Simulation summary

As substituting for Si at the (211) twin boundary in C11b MoSi2, substituting on the most open Si site, one solute atom per 0.85 nm²; r2SCAN (remark: not checked against measurements); segregation energy relative to a substitutional site in bulk MoSi2 (negative = favorable segregation) -0.44 eV
Cu substituting for Si at the coincidence interface of tetragonal MoSi2(110) with β-Si3N4(0001), one solute atom per 0.53 nm², matched at 3:1 surface cells, rotated by 29.9°, Si3N4 strained by 3.1% and 2.8%; r2SCAN (remark: not checked against measurements; an idealized interface, with no sites tried inside the Si3N4); lowest segregation energy, referenced to a substitutional site in bulk MoSi2 (negative values favour segregation) 0.22 eV